r²SCAN gives Si on C's site next to vanadium (V, which isn't a vacancy) on Si's site in 4H-SiC in P63mc (4H polytype, charge +3, Cs symmetry, local vibrational mode: the 3rd highest of 4, mostly of atoms other than the defect's Si, in a phonon gap) a share of the mode's kinetic energy (on a C 1.92 Å from the defect's Si, the higher in share of 2 such) of 0.42, a share of the mode's kinetic energy (on a nearby C, the higher in share of 2 such) of 0.17, a share of the mode's kinetic energy (on a C 1.92 Å from the defect's Si, the lower in share of 2 such) of 0.11, a share of the mode's kinetic energy (on a nearby C, the lower in share of 2 such) of 0.04 and a share of the mode's kinetic energy (on the defect's Si) of 0.03.
r²SCAN gives N on O's site next to a vacancy of Y in cubic Y2O3 in Ia-3 (charge +4, C1 symmetry, local vibrational mode: the 5th highest of 6, mostly of atoms other than the defect's N) a share of the mode's kinetic energy (on an O 1.27 Å from the defect's N) of 0.39, a share of the mode's kinetic energy (on an O 1.26 Å from the defect's N) of 0.29, a share of the mode's kinetic energy (on an O 1.24 Å from the defect's N) of 0.24 and a share of the mode's kinetic energy (on the defect's N) of 0.07.
r²SCAN predicts that Ga on As's site next to interstitial Li in zinc-blende GaAs in F-43m (charge 0, Cs but nearly C3v symmetry, local vibrational mode: the 2nd highest of 4) has a share of the mode's kinetic energy (on the defect's Li) of 0.85, a share of the mode's kinetic energy (on an As 2.54 Å from the defect's Li, the higher in share of 2 such) of 0.06, a share of the mode's kinetic energy (on an As 2.54 Å from the defect's Li, the lower in share of 2 such) of 0.03 and an angle of the motion from a ⟨110⟩ direction (for the defect's Li) of 23 degrees.
r²SCAN gives an Al substitutional on Ge paired with a Si substitutional on Ge in alpha-quartz GeO2 (charge -1, C1 symmetry, local vibrational mode: the 4th highest of 11, shared by the defect's Al and Si, in a phonon gap) a share of the mode's kinetic energy (on the defect's Al) of 0.31, a share of the mode's kinetic energy (on the defect's Si) of 0.23, a share of the mode's kinetic energy (on an O 1.59 Å from the defect's Si) of 0.21, a share of the mode's kinetic energy (on an O 1.64 Å from the defect's Si, the highest in share of 3 such) of 0.09, a share of the mode's kinetic energy (on an O 1.64 Å from the defect's Si, the 2nd highest in share of 3 such) of 0.04 and a share of the mode's kinetic energy (on an O 1.64 Å from the defect's Si, the 3rd highest in share of 3 such) of 0.02.
r²SCAN predicts that a Li substitutional on In in ZB InP (charge -2, Td symmetry, local vibrational mode: the 3rd highest of 3, 3-fold degenerate, in a phonon gap) has a share of the mode's kinetic energy (on the defect's Li) of 0.14, a share of the mode's kinetic energy (on a P 2.45 Å from the defect's Li, the highest in share of 3 such) of 0.12, a share of the mode's kinetic energy (on a P 2.45 Å from the defect's Li, the 2nd highest in share of 3 such) of 0.12, a share of the mode's kinetic energy (on a P 2.45 Å from the defect's Li, the 3rd highest in share of 3 such) of 0.12, a share of the mode's kinetic energy (on a P 2.46 Å from the defect's Li) of 0.12 and a share of the mode's kinetic energy (on a nearby In, the highest in share of 3 such) of 0.03.
r²SCAN gives B on Al's site next to Ga on Al's site in wurtzite AlN in P63mc (charge 0, Cs symmetry, local vibrational mode: the only one, mainly a stretch of N-B, in a phonon gap) a share of the mode's kinetic energy (on the defect's B) of 0.18, a share of the mode's kinetic energy (on an N 1.66 Å from the defect's B) of 0.15, a share of the mode's kinetic energy (on an N 1.67 Å from the defect's B) of 0.13 and a share of the mode's kinetic energy (on an N 1.69 Å from the defect's B) of 0.02.
r²SCAN predicts that an Al substitutional on Zn paired with a Mg substitutional on Zn in zincite (ZnO) (charge +1, Cs symmetry, local vibrational mode: the 4th highest of 9, mostly of atoms other than the defect's Al and Mg) has a share of the mode's kinetic energy (on an O 1.79 Å from the defect's Al, the highest in share of 4 such) of 0.25, a share of the mode's kinetic energy (on an O 1.79 Å from the defect's Al, the 2nd highest in share of 4 such) of 0.25, a share of the mode's kinetic energy (on an O 1.79 Å from the defect's Al, the 3rd highest in share of 4 such) of 0.23 and a share of the mode's kinetic energy (on an O 1.79 Å from the defect's Al, the 4th highest in share of 4 such) of 0.22.
r²SCAN predicts that an Y substitutional on Zr paired with interstitial H in ZrSiO4 in I4_1/amd, #141 (charge 0, C1 symmetry, local vibrational mode: the 4th highest of 4, a bend or wag of H across its bond to O, in a phonon gap) (remark: the structure may be metastable in r2SCAN) has a share of the mode's kinetic energy (on the defect's H) of 0.54, a share of the mode's kinetic energy (on an O 0.99 Å from the defect's H) of 0.22, a share of the mode's kinetic energy (on a nearby Si) of 0.11 and an angle of the motion from the c axis (for the defect's H) of 24 degrees.
r²SCAN gives a Cl substitutional on S paired with interstitial H in tungstenite (WS2) in P6_3/mmc, #194 (2H polytype, at the measured lattice, charge 0, Cs symmetry, local vibrational mode: the 2nd highest of 6, a bend or wag of H across its bonds to W and Cl) a share of the mode's kinetic energy (on the defect's H) of 0.96 and an angle of the motion from the c axis (for the defect's H) of 48 degrees.
r²SCAN predicts that a C substitutional on Si paired with a Si vacancy in zincblende SiGe (an ordered alloy, charge -1, Cs symmetry, local vibrational mode: the 2nd highest of 3) (remark: the ground state's spin is unsure; the cell may be too small) has a share of the mode's kinetic energy (on the defect's C) of 0.93, a share of the mode's kinetic energy (on a Ge 2.10 Å from the defect's C) of 0.03 and an angle of the motion from a ⟨100⟩ direction (for the defect's C) of 27 degrees.
r²SCAN gives a Ga substitutional on Mg paired with interstitial H in rocksalt MgO (charge -2, C3v symmetry, local vibrational mode: the 2nd highest of 2, 2-fold degenerate) a share of the mode's kinetic energy (on the defect's H) of 0.97.
r²SCAN gives substitutional Al paired with substitutional N in alpha-Ge (at the measured lattice, charge -2, Cs symmetry, local vibrational mode: the 2nd highest of 5) (remark: the cell may be too small) a share of the mode's kinetic energy (on the defect's N) of 0.91, a share of the mode's kinetic energy (on a Ge 1.92 Å from the defect's N, the higher in share of 2 such) of 0.04, a share of the mode's kinetic energy (on a Ge 1.92 Å from the defect's N, the lower in share of 2 such) of 0.04 and an angle of the motion from a ⟨110⟩ direction (for the defect's N) of 0 degrees.
r²SCAN predicts that a Si substitutional on In in CuAu-I ordered InGaAs2 (In and Ga in alternate (001) planes (the real alloy is mostly random), charge +1, D2d symmetry, local vibrational mode: the 2nd highest of 2, 2-fold degenerate) has a share of the mode's kinetic energy (on the defect's Si) of 0.82, a share of the mode's kinetic energy (on an As 2.42 Å from the defect's Si, the highest in share of 4 such) of 0.04, a share of the mode's kinetic energy (on an As 2.42 Å from the defect's Si, the 2nd highest in share of 4 such) of 0.04, a share of the mode's kinetic energy (on an As 2.42 Å from the defect's Si, the 3rd highest in share of 4 such) of 0.04 and a share of the mode's kinetic energy (on an As 2.42 Å from the defect's Si, the 4th highest in share of 4 such) of 0.04.
r²SCAN gives N on O's site next to N on O's site in rhombohedral LaAlO3 in R-3c (charge +1, C1 symmetry, local vibrational mode: the only one found about its light atoms, mainly a stretch of N-N) a share of the mode's kinetic energy (on one of the defect's two N) of 0.51, a share of the mode's kinetic energy (on the other of the defect's two N) of 0.47, a share of the mode's kinetic energy (on an Al 1.85 Å from the defect's N) of 0.02 and an angle of the motion from the c axis (for one of the defect's two N) of 35 degrees.
r²SCAN gives C on Al's site next to C on O's site in alpha-Al2O3 in R-3c (charge 0, C1 symmetry, local vibrational mode: the highest of 3, shared by the defect's C and C) a share of the mode's kinetic energy (on the other of the defect's two C) of 0.62, a share of the mode's kinetic energy (on one of the defect's two C) of 0.35 and an angle of the motion from the c axis (for the other of the defect's two C) of 89 degrees.